Calculated properties

[MS1] Cd2SnSiP4 (I-4): m_e* = 0.14 m_e
[DFT-r2SCAN] Ir4As4Te3Se (R3): m_e* = 0.37 m_e
[DFT-PBEsol] KNa4I5 (I4/mmm): m_e* = 0.28 m_e
[DFT (LDA)] AsSeCl (P3m1), sheet, 2 layers: m_e* = 0.26 m_e
[SG4] Ba2MgAsSb (Cmc21): m_e* = 0.36 m_e
[DFT-HSE06] Cu2SiSe2S (Cmc21): m_e* = 0.20 m_e
[DFT-PBEsol] Li5CuO4 (C2/m): m_e* = 1.13 m_e
[DFT-r2SCAN] Y2Sc4AlIn3N10 (C2): m_e* = 0.61 m_e
[optB88-vdW] Al2S3 (Cmc21): m_e* = 0.59 m_e
[HSEsol] HfS2 (R-3m): m_e* = 0.47 m_e
[DFT-HSE06] In5GaSb6 (C2): m_e* = 0.02 m_e
[DFT-PBEsol] Mg2CdZnSe4 (P3m1): m_e* = 0.12 m_e
[DFT-r2SCAN] InGa4BP6 (Cm): m_e* = 0.23 m_e
[WC] MgHfO3 (R-3): m_e* = 1.93 m_e
[rev-vdW-DF2] AlGaPbBr6 (R3): m_e* = 0.46 m_e
[DFT-HSE06] Ba2BiI (R-3m): m_e* = 0.39 m_e